Computed values

* CrCu3Au12 [P4/mmm]: r²SCAN net magnetization 0.28 μB/atom
* PdCuRbSe5 [P2_1/m]: r²SCAN K/μ 1.91, longitudinal elastic wave velocity (vl) 2.93 km/s, shear-wave speed cs 1.63 km/s, vm 1.81 km/s, Debye temperature θD 182 K, κph,min 0.39 W/mK
* Sc4Ni2GaGe4 [C2/m]: r²SCAN worst-axis ρ0λ 58.3 ×10⁻¹⁶ Ω m²
* MgNaKO2 [C2/c]: r²SCAN n-type DOS effective mass 0.40 m0, Nc at room temperature 6.4e+18 per cm³, energy difference between the first and second conduction bands 2.35 eV, effective hole mass 6.1 m0, mh* (DOS) 7.1 m0, valence band effective density of states Nv at room temperature 4.8e+20 per cm³
* C2H3CdCl2N3S [P2_1/c]: r2SCAN+rVV10 Vzz at the Cd nucleus -6.14 ×10²¹ V/m², (Vxx − Vyy)/Vzz at the Cd site 0.42, Vzz at the S nucleus 17.0 ×10²¹ V/m², (Vxx − Vyy)/Vzz at the S site 0.66, magnitude of CQ(S) 28.6 MHz, highest ν_NQR(S) 15.3 MHz
* UCuBaS4 [P2_1/m]: r²SCAN N_5d(EF) of Ba in states/(eV·Ba atom) 0.009, N_3d(EF) of Cu in states/(eV·Cu atom) 0.078, N_6d(EF) of U in states/(eV·U atom) 0.011, N_5f(EF) of U in states/(eV·U atom) 0.48, N_3p(EF) of S in states/(eV·S atom) 0.071
* GaCoSc2C [P4/mmm]: r²SCAN magnitude of CQ(Co) 114 MHz, highest ν_NQR(Co) 24.4 MHz, Vzz at the Ga nucleus -3.74 ×10²¹ V/m², (Vxx − Vyy)/Vzz at the Ga site 0.74, magnitude of CQ(Ga) 15.5 MHz, highest ν_NQR(Ga) 8.40 MHz
* Cs3In3P4O16 [C2/c]: r²SCAN hole mass 6° off the c-axis 23 m0
* CaSr2BN3 [P4/mmm]: HSE calculated electronic band gap 1.70 eV
* TiBaSeS2 [C222_1]: r²SCAN reflectivity for light of wavelength 450 nm 29 %, reflectivity for light of wavelength 550 nm 32 %, reflectivity for light of wavelength 633 nm 32 %, reflectivity for light of wavelength 650 nm 32 %
* CrRu2Ge [P4/mmm]: r²SCAN average Bader volume of Ru 15.9 Å^3, average Bader volume of Cr 9.5 Å^3, average Bader volume of Ge 12.3 Å^3
* UInBr6 [C2/m]: r2SCAN+rVV10 shifted to the HSE06 gap principal index of refraction at λ = 589 nm with vibration direction 34° from c 0.93, refractive index at 589 nm in a direction 48° from the a axis 2.11, refractive index along the b axis at 589 nm 2.18
* Co2BaB2 [I4/mmm]: r²SCAN bare conduction-electron plasma energy Ep 3.09 eV, minimum Drude plasma frequency over polarization directions 2.51 eV, lowest bulk plasmon energy 11.60 eV, percentage of solar radiation absorbed by an opaque slab 57 %, visible light transmittance of a 10 nm film 40 %, width of the photon-energy range with hyperbolic dispersion 0.00 eV
* HfEuGe2O7 [C2]: r²SCAN mean Bader effective charge QB of Eu 1.68 e, mean Bader effective charge QB of Hf 2.77 e, mean Bader effective charge QB of Ge 2.48 e, mean Bader effective charge QB of O -1.34 e
* Ga7Au4Ca3 [C2/m]: r²SCAN width of the photon-energy range with hyperbolic dispersion 0.00 eV, average interband ε₂ between 800 and 2500 nm 59
* SnAl2Pt2RhY3 [Amm2]: r²SCAN ε2^inter(3 eV) 13, ε2^inter(5 eV) 8.9
* GaIr2Mg3 [Fd-3m]: r²SCAN g(EF) 0.33 per eV per atom
* layered lithium iron(III) oxide [R-3m]: r2SCAN+U Fe–O nearest-neighbor distance 2.04 angstrom, Li–O nearest-neighbor distance 2.15 angstrom
* PbCs2O3 [Cmcm]: r²SCAN slope of Eg versus pressure 66.5 meV/GPa, calculated ∂Eg/∂(ln V) -2.78 eV, calculated dE_g^dir/d ln V -2.92 eV, hydrostatic bulk modulus 41.8 GPa
* TbOsB2 [Pnma]: r²SCAN lightness (L*) 75, CIELAB a* -3, CIELAB b* 4, CIELAB chroma C* 5
* SnNi14Ta [P4/mmm]: r²SCAN Fermi-level density of states g(EF) in the presence of SOC 1.08 per eV per atom
* PdRhYGe2 [P4/nmm]: r²SCAN lightness (L*) 76, CIELAB a* 2, CIELAB b* 5, CIELAB chroma C* 5
* RuCrY2O7 [Imma]: r2SCAN+U mean Bader effective charge QB of Y 2.26 e, mean Bader effective charge QB of Cr 1.94 e, mean Bader effective charge QB of Ru 2.13 e, mean Bader effective charge QB of O -1.23 e
* RhY2Si2 [C2/m]: r²SCAN mean Bader effective charge QB of Y 1.58 e, mean Bader effective charge QB of Rh -1.27 e, mean Bader effective charge QB of Si -0.94 e